Relaxed structures from a DFT study of a regular As-As bond near the interface of Al2O3 on As-terminated In0.5Ga0.5As(001)

They can include metastable forms and reference structures, such as a clean host or a free molecule. Learned potentials proposed many of the starting structures, and made any amorphous part.

A reaction's end (Al58As56Ga24H7In24NO81), relaxed in r2SCAN:
251
Lattice="11.849 0 0 0 11.7451 0 -0.5169 -0.4714 31.2563" pbc="T T T"
As 7.963 2.125 0.205
As 4.165 4.738 0.213
As 0.92 0.739 0.254
As 8.129 7.764 0.277
As 10.673 4.868 0.408
H 5.272 5.767 0.393
As 0.697 6.531 0.503
As 9.624 9.723 0.638
As 3.488 9.383 0.674
In -0.026 2.785 1.564
In 5.819 8.748 1.566
Ga 2.668 11.5 1.621
Ga 8.548 0.038 1.726
In 5.756 2.959 1.662
Ga 2.649 5.744 1.906
Ga 9.029 5.957 1.867
In 11.719 8.636 1.884
As 4.141 1.33 3
As 10.104 1.412 3.101
As 7.415 4.431 3.102
As 4.217 7.212 3.184
As 7.291 10.2 3.206
As 1.451 4.133 3.293
As 1.417 10.154 3.307
As 10.169 7.305 3.51
In 5.686 -0.058 4.628
Ga 8.716 2.85 4.567
Ga 2.887 2.741 4.663
In 5.753 5.732 4.68
Ga 2.836 8.662 4.666
In 11.609 11.641 4.657
In 11.754 5.662 4.768
Ga 8.688 8.767 4.759
As 1.463 1.302 6.106
As 7.357 1.377 6.066
As 4.214 4.212 6.148
As 10.06 4.239 6.144
As 7.336 7.228 6.146
As 4.154 10.175 6.127
As 1.493 7.201 6.152
As 10.079 10.19 6.191
Ga 8.706 -0.081 7.573
In 5.809 2.785 7.635
In 11.719 2.783 7.568
Ga 2.845 5.718 7.569
Ga 8.722 5.753 7.595
In 5.754 8.709 7.593
In 11.709 8.668 7.604
Ga 2.793 11.603 7.618
As 10.11 1.326 9.027
As 1.462 4.279 9.016
As 4.194 7.183 9.027
As 7.367 10.175 9.031
As 4.185 1.322 9.086
As 7.382 4.287 9.091
As 10.097 7.204 9.074
As 1.449 10.13 9.096
In 5.801 -0.145 10.55
In 11.671 -0.139 10.536
Ga 2.824 2.846 10.496
Ga 8.784 2.794 10.491
In -0.145 5.698 10.514
In 5.759 5.754 10.55
Ga 2.845 8.623 10.502
Ga 8.707 8.703 10.506
As 1.427 1.408 11.921
As 7.435 1.344 11.97
As 10.145 4.194 11.989
As 4.175 4.282 12.036
As 1.491 7.138 11.957
As 7.357 7.227 11.995
As 4.244 10.054 11.96
As 10.05 10.156 11.998
Ga 2.848 -0.111 13.212
In -0.172 8.594 13.317
In 5.864 2.823 13.427
Ga 8.737 5.688 13.35
Ga 8.738 -0.087 13.522
Ga 2.792 5.72 13.541
In -0.109 2.787 13.559
In 5.813 8.658 13.583
As 1.356 10.279 14.562
As 4.248 1.241 14.697
As 10.142 7.068 14.76
As 7.438 4.285 14.924
As 4.122 7.208 15.037
As 7.452 10.17 15.017
As 10.153 1.336 15.086
As 1.464 4.225 15.105
Ga 2.699 9.006 16.095
Ga 2.984 2.589 16.288
Ga 8.989 8.616 16.276
In 5.647 -0.195 16.386
In -0.13 11.404 16.41
Ga 8.797 2.902 16.499
In 5.862 5.716 16.458
In 11.548 5.673 16.487
As 0.788 7.925 17.379
H 8.418 0.308 17.749
As 2.036 0.646 17.7
As 7.551 7.289 17.673
As 7.329 1.365 17.782
As 4.59 3.659 17.759
H 4.49 7.99 17.768
As 3.655 10.532 17.818
As 10.755 9.452 17.865
As 10.01 4.402 18.204
H 4.268 6.65 18.645
N 4.46 7.653 18.729
H 1.25 7.743 18.816
H 3.643 8.081 19.164
Al 3.011 4.012 19.453
Al 8.525 5.981 19.734
Al 6.223 7.913 19.66
O 9.545 11.393 19.741
Al -0.171 3.672 19.828
O 1.377 4.667 19.772
O 0.011 1.861 19.937
Al 1.621 1.024 20.094
O 6.72 6.169 20.109
O 6.695 9.612 20.071
Al 7.456 1.683 20.236
O 4.514 0.393 20.334
O 9.319 7.415 20.292
Al 10.381 0.945 20.471
O 9.14 2.241 20.521
O 2.748 2.486 20.508
Al 8.258 10.514 20.471
O 3.768 5.202 20.639
O 6.098 2.755 20.749
Al 4.475 2.008 20.774
Al 5.594 10.891 20.775
O 7.143 0.093 21.012
Al 2.037 5.84 21.081
Al 5.341 5.895 21.153
O 1.258 -0.152 21.306
O 5.176 7.645 21.287
O 8.659 4.929 21.422
O 2.503 7.528 21.42
O 11.132 3.83 21.543
O 0.304 6.38 21.689
Al 9.918 8.181 21.67
Al 9.312 3.347 21.93
O -0.284 8.935 21.909
O 9.071 9.779 21.868
O 4.646 10.141 22.112
O 10.554 0.63 22.248
Al 3.874 8.475 22.178
Al 0.697 10.407 22.403
O 4.352 2.706 22.5
Al 6.168 3.318 22.492
O 1.932 4.771 22.545
O 6.201 5.13 22.527
Al 1.017 7.836 22.454
O 7.792 2.547 22.641
Al 0.119 4.936 22.645
Al 7.966 5.824 22.793
Al 2.695 3.254 22.883
O 9.181 7.149 22.994
O 2.033 9.381 23.017
Al 9.73 10.764 23.19
Al 11.404 1.792 23.31
O 1.227 2.405 23.321
O 10.112 2.971 23.611
Al 4.773 11.039 23.664
O 5.887 0.798 23.756
O 3.983 7.732 23.83
O 11.412 10.672 23.848
O 8.492 -0.021 24.005
Al 7.512 1.451 23.995
O 3.534 0.565 24.197
O 1.125 7.405 24.183
O 6.087 3.215 24.337
O 8.345 4.821 24.282
O 11.417 5.16 24.337
O 7.006 6.895 24.419
O 6.112 10.047 24.414
Al 4.643 1.992 24.487
O 9.009 9.365 24.534
O 3.182 3.309 24.671
Al 8.73 7.636 24.658
Al 2.529 8.603 24.667
Al 9.936 4.246 24.86
Al 5.29 7.188 24.868
O 3.741 10.002 24.913
O -0.057 1.359 25.003
Al 6.656 4.806 25.012
Al 7.72 10.424 24.982
Al 1.476 2.357 25.256
O 4.998 5.489 25.311
Al -0.161 -0.325 25.418
Al 0.726 6.134 25.365
Al 3.007 -0.275 25.738
O 7.901 1.677 25.776
Al 3.524 4.634 25.859
O 2.38 5.905 25.975
O 9.548 6.95 25.996
Al 5.316 9.877 26.043
O 1.342 10.727 25.96
O 2.427 1.304 26.349
O 4.925 2.03 26.298
O 0.934 3.645 26.279
O 9.849 3.445 26.426
O 5.286 8.126 26.372
O 2.223 8.445 26.413
O 10.294 0.027 26.497
Al 9.518 1.661 26.593
O 7.114 10.257 26.623
Al 6.567 2.44 26.685
O 6.846 4.203 26.673
O 4.42 11.149 26.922
O 0.241 6.734 26.969
Al 10.52 7.579 27.294
O 11.125 9.267 27.301
Al 1.115 9.563 27.407
O 3.444 3.868 27.494
Al 2.095 6.975 27.541
Al 3.49 2.051 27.581
Al 1.096 3.665 28.011
Al 10.611 10.841 28.021
Al 5.178 7.643 28.097
Al 9.678 3.722 28.275
Al 6.755 4.893 28.294
O 3.813 6.54 28.275
Al 7.694 10.026 28.287
O 9.377 1.941 28.361
O 6.898 2.065 28.356
O 8.436 8.475 28.374
O 0.453 11.147 28.4
O 6.58 6.623 28.454
O 1.841 2.146 28.675
O 11.331 4.118 28.688
O 1.657 5.32 28.726
O 1.739 8.457 28.735
O 9.038 11.135 28.746
Al 4.746 11.244 28.687
O 8.452 4.924 28.751
O 4.689 9.183 28.83
O 4.456 1.361 28.938
O 10.313 6.774 28.888
Al 3.616 4.906 29.003
O 6.544 11.193 29.026
Al 8.428 6.872 29.127
Al 7.983 0.841 29.173
O 5.427 4.129 29.168
O 2.962 11.06 29.209
Al 1.537 0.476 29.384
Al -0.116 5.744 29.362
Al 3.041 9.298 29.626
Al 5.7 2.396 29.659
H 9.54 9.43 30.465

A reaction's end (Al58As56Ga24H7In24NO81), relaxed in r2SCAN:
251
Lattice="11.849 0 0 0 11.7451 0 -0.5169 -0.4714 31.2563" pbc="T T T"
As 0.913 0.718 0.247
As 4.155 4.735 0.212
As 7.988 2.14 0.254
As 8.125 7.74 0.29
As 10.642 4.821 0.412
H 5.259 5.758 0.432
As 0.664 6.489 0.514
As 3.476 9.339 0.631
As 9.614 9.702 0.659
In 11.809 2.749 1.568
In 5.801 8.723 1.553
Ga 2.653 11.45 1.599
Ga 8.537 0.018 1.731
In 5.736 2.932 1.658
Ga 2.628 5.714 1.905
Ga 9.009 5.92 1.871
In 11.699 8.594 1.891
As 4.121 1.29 2.982
As 10.094 1.378 3.11
As 7.39 4.398 3.106
As 4.198 7.185 3.178
As 7.271 10.17 3.199
As 1.436 4.099 3.292
As 1.405 10.113 3.296
As 10.149 7.265 3.515
Ga 2.869 2.695 4.648
Ga 8.693 2.812 4.561
In 11.594 11.594 4.647
In 5.661 11.651 4.615
In 5.724 5.695 4.672
Ga 2.816 8.623 4.659
Ga 8.663 8.728 4.747
In 11.732 5.619 4.763
As 1.447 1.255 6.092
As 7.334 1.333 6.056
As 4.193 4.165 6.134
As 10.038 4.196 6.137
As 1.473 7.158 6.144
As 7.316 7.182 6.133
As 4.132 10.137 6.116
As 10.059 10.144 6.177
In 11.696 2.73 7.545
In 5.782 2.737 7.621
Ga 2.82 5.665 7.55
Ga 8.697 5.707 7.582
In 11.682 8.62 7.589
In 5.729 8.659 7.567
Ga 2.767 11.556 7.606
Ga 8.68 11.615 7.553
As 10.089 1.271 9.002
As 1.438 4.221 8.994
As 4.171 7.133 9.001
As 7.342 10.117 9.006
As 4.16 1.27 9.073
As 7.356 4.236 9.077
As 10.071 7.155 9.062
As 1.422 10.08 9.082
Ga 8.758 2.731 10.459
Ga 2.793 2.788 10.478
In -0.172 5.637 10.484
In 5.729 5.705 10.526
Ga 2.82 8.564 10.471
Ga 8.676 8.651 10.486
In 5.763 11.522 10.521
In 11.638 11.552 10.518
As 1.396 1.347 11.903
As 7.419 1.254 11.923
As 1.471 7.073 11.921
As 4.206 9.986 11.944
As 10.119 4.128 11.954
As 4.145 4.23 12.007
As 7.327 7.173 11.976
As 10.019 10.098 11.983
Ga 2.799 -0.19 13.195
In 5.831 2.726 13.344
Ga 8.706 5.616 13.304
In -0.184 8.537 13.272
Ga 8.718 -0.142 13.511
In -0.145 2.727 13.533
Ga 2.758 5.66 13.514
In 5.778 8.593 13.564
As 4.198 1.195 14.64
As 1.314 10.201 14.558
As 10.143 6.98 14.7
As 7.412 4.175 14.84
As 4.075 7.156 15.017
As 7.393 10.13 15.002
As 10.13 1.281 15.078
As 1.422 4.17 15.077
Ga 8.972 8.56 16.147
Ga 2.689 8.952 16.099
Ga 2.912 2.508 16.242
In 5.665 5.457 16.316
In 5.587 -0.187 16.365
In -0.167 11.343 16.413
Ga 8.741 2.833 16.468
In 11.556 5.649 16.478
As 7.595 6.936 17.37
As 0.753 7.9 17.387
As 1.996 0.58 17.658
As 4.559 3.499 17.704
H 8.395 0.279 17.781
As 7.303 1.336 17.791
As 10.656 9.374 17.829
As 3.626 10.466 17.787
H 6.288 9.027 17.93
H 5.315 7.736 18.024
As 10.018 4.393 18.226
N 6.239 8.073 18.275
H 1.193 7.721 18.826
Al 3.039 3.989 19.432
O 1.415 4.672 19.747
O 9.569 -0.283 19.797
Al 8.508 5.814 19.777
O 0.029 1.909 19.913
Al -0.13 3.706 19.855
O 6.732 5.967 19.902
Al 1.628 1.022 20.06
Al 6.794 7.903 20.102
O 6.871 9.675 20.218
O 4.423 0.33 20.343
Al 7.427 1.742 20.255
H 4.286 9.34 20.258
O 2.775 2.463 20.449
O 8.669 7.551 20.431
Al 10.403 1.023 20.504
O 9.128 2.312 20.527
O 3.802 5.188 20.581
Al 8.235 10.728 20.601
Al 5.386 10.68 20.699
Al 4.458 1.927 20.841
O 6.037 2.783 20.752
O 7.055 0.214 21.031
Al 5.411 5.795 21.023
Al 2.103 5.864 21.051
O 1.16 -0.137 21.248
O 2.59 7.533 21.414
O 5.494 7.528 21.352
O 8.724 4.996 21.47
O 11.161 3.855 21.57
O 0.351 6.408 21.603
Al 9.78 8.276 21.673
Al 4.077 8.525 21.909
O -0.357 8.92 21.851
O 9.057 9.887 21.936
Al 9.327 3.374 21.97
O 10.548 0.733 22.284
O 4.787 10.168 22.295
Al 1.056 7.885 22.383
Al 0.616 10.433 22.367
O 4.333 2.698 22.53
Al 6.149 3.323 22.508
O 1.958 4.791 22.521
O 6.243 5.115 22.464
Al 0.153 5.011 22.629
O 7.793 2.596 22.659
Al 7.946 5.878 22.845
Al 2.709 3.299 22.954
O 9.216 7.192 23.003
O 1.923 9.451 23.009
Al 11.41 1.864 23.348
Al 9.711 10.81 23.279
O 1.25 2.434 23.378
O 10.108 3.032 23.649
O 4.04 7.821 23.709
O 5.919 0.864 23.833
Al 4.842 11.093 23.751
O 11.394 10.719 23.855
Al 7.535 1.515 24.036
O 8.514 0.046 24.094
O 1.185 7.378 24.095
O 3.566 0.609 24.244
O 8.347 4.871 24.323
O 11.436 5.208 24.325
O 7.031 6.96 24.34
O 6.08 3.271 24.353
Al 4.661 2.03 24.539
O 6.162 10.122 24.528
Al 2.58 8.647 24.555
O 9.02 9.425 24.58
O 3.209 3.356 24.714
Al 8.742 7.695 24.663
Al 5.302 7.259 24.782
Al 9.954 4.315 24.89
O -0.08 1.412 25.044
Al 6.661 4.828 25.048
O 3.76 10.038 24.951
Al 7.754 10.494 25.098
Al 1.48 2.385 25.301
O 5.026 5.559 25.292
Al 0.766 6.188 25.327
Al -0.162 -0.282 25.427
Al 3.02 -0.243 25.758
O 7.924 1.748 25.819
Al 3.572 4.687 25.878
O 2.401 5.927 25.97
O 9.533 6.992 26.009
O 1.344 10.791 25.968
Al 5.323 9.903 26.102
O 4.949 2.076 26.345
O 0.934 3.671 26.312
O 5.312 8.138 26.34
O 2.203 8.469 26.32
O 2.445 1.341 26.383
O 10.295 0.053 26.522
O 9.87 3.506 26.454
Al 9.557 1.713 26.609
Al 6.589 2.474 26.741
O 6.841 4.239 26.707
O 7.14 10.286 26.725
O 0.258 6.767 26.933
O 4.438 11.201 26.956
Al 10.549 7.602 27.284
O 11.133 9.296 27.297
Al 1.126 9.585 27.352
O 3.467 3.911 27.512
Al 2.124 7.023 27.489
Al 3.509 2.093 27.608
Al 1.114 3.696 28.036
Al 10.629 10.866 28.044
Al 5.21 7.664 28.065
Al 9.704 3.762 28.304
Al 6.773 4.93 28.325
O 3.834 6.574 28.253
O 9.405 1.981 28.381
O 6.926 2.115 28.412
Al 7.711 10.064 28.38
O 0.476 11.168 28.405
O 6.609 6.66 28.453
O 8.457 8.517 28.454
O 1.862 2.18 28.706
O 11.356 4.15 28.723
O 1.676 5.364 28.732
O 1.783 8.497 28.673
Al 4.775 11.305 28.716
O 8.473 4.962 28.773
O 4.726 9.208 28.801
O 9.069 11.173 28.801
O 10.347 6.801 28.882
O 4.477 1.411 28.97
Al 3.624 4.956 29.01
Al 8.455 6.897 29.143
O 6.563 11.246 29.099
Al 8.021 0.889 29.212
O 5.444 4.179 29.205
O 2.999 11.096 29.244
Al 1.556 0.495 29.39
Al -0.079 5.782 29.362
Al 3.077 9.322 29.591
Al 5.713 2.446 29.702
H 9.541 9.405 30.489

A reaction's end (Al58As56Ga24H7In24NO81), relaxed in r2SCAN:
251
Lattice="11.849 0 0 0 11.7451 0 -0.5169 -0.4714 31.2563" pbc="T T T"
As 0.917 0.739 0.248
As 7.963 2.097 0.237
As 4.155 4.73 0.224
As 8.124 7.755 0.274
As 10.669 4.866 0.412
H 5.264 5.756 0.402
As 0.693 6.53 0.502
As 9.615 9.714 0.64
As 3.482 9.377 0.673
In 11.818 2.782 1.565
In 5.813 8.741 1.565
Ga 2.661 11.497 1.616
Ga 8.544 0.027 1.739
In 5.745 2.959 1.68
Ga 2.641 5.744 1.91
Ga 9.023 5.959 1.868
In 11.713 8.636 1.881
As 4.128 1.329 3.003
As 10.101 1.409 3.104
As 7.409 4.434 3.105
As 4.209 7.213 3.186
As 7.278 10.198 3.207
As 1.441 4.135 3.295
As 1.41 10.155 3.305
As 10.163 7.309 3.509
In 5.678 -0.054 4.629
Ga 8.711 2.853 4.567
Ga 2.877 2.746 4.664
In 5.744 5.736 4.682
Ga 2.828 8.666 4.666
In 11.606 11.645 4.659
In 11.745 5.667 4.768
Ga 8.681 8.774 4.755
As 1.453 1.312 6.105
As 7.346 1.386 6.063
As 4.201 4.22 6.147
As 10.048 4.249 6.142
As 7.323 7.244 6.14
As 4.143 10.184 6.126
As 1.481 7.21 6.151
As 10.067 10.2 6.188
Ga 8.695 -0.068 7.571
In 5.797 2.797 7.633
In 11.709 2.796 7.564
Ga 2.83 5.727 7.568
Ga 8.706 5.773 7.585
In 5.745 8.724 7.594
In 11.697 8.681 7.601
Ga 2.784 11.617 7.615
As 10.095 1.346 9.021
As 1.443 4.294 9.017
As 4.18 7.196 9.02
As 7.351 10.197 9.033
As 4.17 1.338 9.084
As 7.363 4.315 9.079
As 10.075 7.223 9.066
As 1.437 10.148 9.086
In 11.664 -0.116 10.524
Ga 8.77 2.83 10.47
Ga 2.809 2.862 10.496
In 11.672 5.715 10.505
Ga 2.83 8.638 10.487
Ga 8.694 8.725 10.505
In 5.785 -0.121 10.554
In 5.738 5.77 10.551
As 1.407 1.43 11.921
As 7.409 1.408 11.949
As 1.462 7.16 11.931
As 4.223 10.068 11.948
As 10.115 4.218 11.992
As 4.153 4.3 12.038
As 7.338 7.247 11.991
As 10.043 10.188 11.986
Ga 2.827 -0.1 13.201
In -0.175 8.628 13.305
Ga 8.694 5.701 13.359
Ga 8.741 -0.005 13.469
In 5.853 2.867 13.451
Ga 2.751 5.745 13.518
In -0.126 2.821 13.557
In 5.795 8.679 13.575
As 1.35 10.292 14.569
As 4.231 1.252 14.674
As 10.14 7.076 14.735
As 7.457 10.262 14.927
As 7.374 4.364 14.979
As 4.066 7.227 15.003
As 10.134 1.387 15.088
As 1.441 4.252 15.114
Ga 2.702 9.019 16.113
Ga 9.036 8.724 16.151
Ga 2.95 2.576 16.268
In 5.615 -0.188 16.379
In -0.135 11.448 16.396
Ga 8.729 2.932 16.494
In 5.645 5.697 16.525
In 11.544 5.73 16.503
H 6.154 8.695 16.841
As 7.172 7.706 17.369
As 0.77 7.974 17.393
H 8.431 0.312 17.72
As 2.035 0.641 17.68
As 4.592 3.566 17.746
As 7.326 1.35 17.78
As 10.715 9.488 17.829
As 3.655 10.502 17.847
H 4.325 7.751 17.932
As 9.946 4.488 18.225
H 1.198 7.796 18.836
N 4.521 7.636 18.916
Al 3.025 3.997 19.442
H 3.663 7.836 19.412
Al 6.188 7.92 19.645
O 9.556 11.434 19.744
Al -0.182 3.723 19.845
O 1.393 4.664 19.772
O -0.006 1.912 19.907
Al 8.631 5.871 19.978
O 6.855 6.155 19.974
Al 1.593 1.04 20.064
O 6.758 9.598 20.086
Al 7.456 1.674 20.235
O 9.364 7.399 20.253
O 4.533 0.348 20.357
Al 10.381 0.99 20.475
O 9.127 2.281 20.526
O 2.754 2.457 20.483
Al 8.287 10.524 20.47
O 6.082 2.733 20.739
O 3.798 5.12 20.659
Al 4.464 1.963 20.79
Al 5.628 10.852 20.777
O 7.161 0.088 21.02
Al 5.413 5.84 20.984
Al 2.099 5.823 21.09
O 1.214 -0.134 21.278
O 5.351 7.558 21.365
O 2.588 7.502 21.466
O 11.131 3.845 21.567
O 8.688 4.943 21.556
Al 9.956 8.179 21.647
O 0.355 6.391 21.665
O -0.25 8.926 21.888
O 9.116 9.781 21.853
Al 9.313 3.326 21.984
O 4.686 10.079 22.112
Al 4.019 8.375 22.17
O 10.537 0.688 22.253
O 6.213 5.107 22.441
Al 0.707 10.41 22.391
O 4.345 2.664 22.507
Al 6.155 3.315 22.474
Al 1.07 7.845 22.45
O 1.935 4.757 22.556
Al 0.13 4.97 22.644
O 7.782 2.542 22.651
Al 2.703 3.248 22.902
Al 7.9 5.88 22.891
O 9.237 7.147 22.981
O 2.005 9.394 23.057
Al 9.734 10.781 23.183
Al 11.402 1.807 23.338
O 1.24 2.39 23.351
O 10.102 2.983 23.648
Al 4.778 10.997 23.66
O 5.883 0.76 23.76
O 4.023 7.714 23.847
O 11.418 10.71 23.824
O 8.49 -0.011 23.995
Al 7.493 1.446 24.001
O 3.53 0.529 24.19
O 1.169 7.358 24.17
O 6.078 3.17 24.323
O 11.421 5.16 24.34
O 7.056 6.996 24.294
O 8.308 4.829 24.357
O 6.13 10.023 24.419
Al 4.639 1.95 24.482
O 9.05 9.404 24.528
Al 8.784 7.68 24.626
O 3.209 3.302 24.683
Al 2.553 8.584 24.654
Al 5.363 7.182 24.844
Al 9.934 4.267 24.888
O 3.761 9.978 24.922
O -0.074 1.371 25.036
Al 7.733 10.433 24.982
Al 6.661 4.667 25.087
Al 1.48 2.352 25.27
O 5.076 5.48 25.32
Al -0.157 -0.327 25.413
Al 0.768 6.098 25.359
Al 3.013 -0.299 25.737
O 7.899 1.649 25.792
Al 3.575 4.626 25.865
O 2.426 5.89 25.977
O 9.56 6.957 25.973
Al 5.333 9.857 26.045
O 1.342 10.719 25.961
O 2.436 1.289 26.345
O 4.934 1.979 26.299
O 0.949 3.653 26.283
O 9.85 3.437 26.441
O 5.338 8.1 26.368
O 2.232 8.432 26.403
O 10.294 0 26.497
Al 9.53 1.644 26.594
O 7.132 10.263 26.625
Al 6.566 2.341 26.749
O 6.832 4.105 26.737
O 4.427 11.123 26.928
O 0.266 6.703 26.956
Al 10.549 7.548 27.274
O 11.134 9.24 27.3
Al 1.124 9.545 27.399
O 3.486 3.849 27.494
Al 2.118 6.961 27.533
Al 3.497 2.03 27.583
Al 1.098 3.649 28.017
Al 10.617 10.814 28.019
Al 5.199 7.614 28.092
Al 9.687 3.695 28.29
Al 6.758 4.842 28.34
O 3.828 6.517 28.276
Al 7.695 10.008 28.291
O 9.383 1.916 28.366
O 6.902 2.009 28.414
O 8.412 8.45 28.379
O 0.457 11.124 28.401
O 6.586 6.575 28.457
O 1.849 2.13 28.668
O 11.338 4.097 28.699
O 1.67 5.294 28.728
O 1.746 8.431 28.727
Al 4.75 11.213 28.693
O 8.461 4.895 28.767
O 4.693 9.151 28.825
O 9.049 11.105 28.758
O 4.454 1.333 28.945
O 10.318 6.751 28.867
Al 3.62 4.885 29.011
O 6.547 11.158 29.047
Al 8.431 6.848 29.121
Al 8.003 0.804 29.211
O 5.431 4.088 29.214
O 2.963 11.032 29.207
Al 1.542 0.455 29.38
Al -0.108 5.729 29.363
Al 3.046 9.27 29.621
Al 5.69 2.353 29.702
H 9.527 9.427 30.467
